Simulation summary

amorphous Si3N4, surface groups: 4.3 NH2/nm² + 4.3 NH/nm², (cyclopentadienyl)trimethoxohafnium adsorbed on a full inhibitor layer of acetic acid (bound by AcOH + NH2* → C2H3O2* + NH3; 4.3 per nm²), surface cell area 1.16 nm²
functional: r2SCAN+rVV10
remark: one patch of a glass that a learned potential made; the slab has a lower form
shortest distance from the molecule's Hf to an inhibitor's O: 2.48 Å
height of the precursor's Hf relative to the undisturbed layer's topmost non-H atom: 1.0 Å
net Bader charge on the adsorbed molecule: -0.01 e